Computed values

Calculations on Y2SH4 [R-3m] with r2SCAN meta-GGA yield a formation enthalpy of -1.20 eV atom⁻¹. With r2SCAN meta-GGA, we obtain for Cs2NiF6 (cesium nickel fluoride) [Fm-3m, cubic] (remark: without LO-TO splitting) a highest optical phonon frequency at Γ of 639 cm^-1. With r2SCAN meta-GGA, we obtain for BaSr3Ni4Si4 (barium strontium nickel silicide) [I4mm, tetragonal] (remark: without LO-TO splitting) a highest optical phonon frequency at Γ of 359 cm^-1. Calculations on SnSi6C [Pm] (-2.25% biaxial strain in the (100) plane) with SOGGA yield a calculated energy band gap of 0.00 eV. Calculations on Ca2Ru2GaSi (calcium ruthenium gallium silicide) [P4mm, tetragonal] with PBEsol+DMFT yield a largest local d moment surviving at long times in the paramagnet of 0.075 μ_B, a highest instantaneous on-site magnetic moment of the d electrons of 1.384 μ_B and a quasiparticle mass enhancement 1/Z of 1.081. With HSE06 hybrid DFT, we obtain for CaLaPdCu intermetallic [Amm2, orthorhombic] a volume per atom of 25.2 A^3/atom. With MS2, we obtain for ordered Zr0.5Ti0.5B2 [Immm, orthorhombic] a density of states N(E) averaged over approximately EF ± 0.2 eV of 0.116 states/eV per atom. Calculations on La2AgAuIn2Ga4 [C2] (+1.6% biaxial strain in the (001) plane) with vdW-DF-C09 yield a density of states N(E) averaged over approximately EF ± 0.2 eV of 0.306 states/eV per atom. With r2SCAN meta-GGA, we obtain for MgBeGe2As4 [I-4, tetragonal] (in the MgBeSn2As4 lattice) (remark: without LO-TO splitting) a highest optical phonon frequency at Γ of 395 cm^-1. Calculations on Ru2Ni intermetallic [C2/c, monoclinic] with r²SCAN+rVV10 yield a volume per atom of 12.4 A^3/atom. With MACE-MPA-0 (machine-learned potential), we obtain for In2PbI4 (indium lead iodide) [C2/m, monoclinic] (remark: without LO-TO splitting) a highest optical phonon frequency at Γ of 86 cm^-1. Calculations on RbMgBi intermetallic [P4/nmm, tetragonal] with r2SCAN meta-GGA yield a volume per atom of 36.0 A^3/atom. Calculations on Pb2MnI6 (lead manganese iodide) [P-31m, trigonal] with DFT-LDA yield a magnetic moment of 0.56 μ_B/atom. With optB88-vdW, we obtain for Al3P2As [Imm2, orthorhombic] (+0.5% (100) biaxial strain) a strain energy Es of 0.547 meV per atom and an average in-plane stress (tensile positive) of 0.823 GPa. Calculations on CdZn2STe2 [I-4m2, tetragonal] (-3% uniaxial strain parallel to [001]) with HSE06 hybrid DFT yield a calculated smallest direct gap of 1.815 eV, a strain energy Es of 2.844 meV per atom and a uniaxial normal stress (compression negative) of -1.056 GPa. With DFT (PBEsol), we obtain for Cd2PtO4 (cadmium platinum oxide) [Pbam, orthorhombic] an effective mass of electrons of 0.26 m_0. Calculations on TaVWRu [P4mm] with DFT (PBEsol) yield an incompressibility of 267 GPa. Calculations on NaAgCd4Ga2Se8 [Pm, monoclinic] with DFT (PBEsol) yield a directional harmonic mean hole mass ⟨1/mh*⟩⁻¹ of 0.234 m_0, a Voigt–Reuss–Hill shear modulus of 14.12 GPa, an aggregate Young's modulus Y (VRH) of 38.61 GPa, a max. Γ phonon freq. (computed cell) of 256.5 cm^-1, a mixing energy relative to AgCd2GaSe4 and NaCd2GaSe4 in the Pmn21 structure of 2.765 meV per atom and a Poisson's ratio (Hill) of 0.368. With mBEEF, we obtain for GaAl2P2As [I-4m2, tetragonal] a directional harmonic mean hole mass ⟨1/mh*⟩⁻¹ of 0.295 m_0. Calculations on SrCu2Al3 intermetallic [P6/mmm, hexagonal] with HSE06 hybrid DFT (remark: doubtful: it includes the strain energy of another functional's geometry) yield a formation enthalpy of -0.30 eV atom⁻¹. Calculations on BaCaZn2Si2 [P-3m1] with HSEsol yield a calculated energy band gap of 0.00 eV. Calculations on YScO2H2 [P-4m2] with r2SCAN meta-GGA yield an effective mass of electrons of 0.91 m_0. Calculations on NaAgCaSnS4 [I-4, tetragonal] with MACE-MPA-0 (machine-learned potential) yield a Voigt–Reuss–Hill shear modulus of 9.21 GPa, an aggregate Young's modulus Y (VRH) of 25.43 GPa, an elastic stiffness coefficient c11 of 46.82 GPa, an elastic stiffness coefficient c12 of 35.11 GPa, an elastic stiffness coefficient c13 of 31.47 GPa and an elastic stiffness coefficient c33 of 36.43 GPa. With DFT (PBEsol), we obtain for Mg4ZnS5 [R3m] (on the lattice of Mg4ZnSe5) a lowest zone-center optical phonon frequency (negative if imaginary) of 48.40 cm^-1, an average high-frequency dielectric constant of 4.551, a directionally averaged long-wavelength refractive index of 2.133 and a refractive index difference ne − no of -0.034. Calculations on YSc3Al2N6 (yttrium scandium aluminum nitride) [P2/m, monoclinic] with HISS yield a calculated energy band gap of 2.00 eV. With PBEsol0, we obtain for KRbMg2Bi2 [P4mm] a calculated energy band gap of 1.51 eV. Calculations on Sc4TiVNi6 [C2/m] (at 10 GPa) with PET-OMAD-S (machine-learned potential) yield a volume per atom of 13.4 A^3/atom. With PET-OMAD-S (machine-learned potential), we obtain for chalcopyrite BeSiAs2 a volume per atom of 18.8 A^3/atom. Calculations on Cu3Al3SeS5 [P31m, trigonal] with SevenNet-0 (machine-learned potential) yield a formation enthalpy of -0.68 eV atom⁻¹. With DFT (PBEsol), we obtain for RbBeP (rubidium beryllium phosphide) [P-6m2, hexagonal] a lowest zone-center optical phonon frequency (negative if imaginary) of 105.9 cm^-1. With DFT (PBEsol), we obtain for CaAgRhH6 [F-43m] a lowest zone-center optical phonon frequency (negative if imaginary) of -132.8 cm^-1, an average high-frequency dielectric constant of 5.955, a directionally averaged long-wavelength refractive index of 2.440 and a refractive index difference ne − no of 0.000. With rVV10, we obtain for ordered ZnTe0.25S0.75 [Pm, monoclinic] an effective mass of electrons of 0.15 m_0.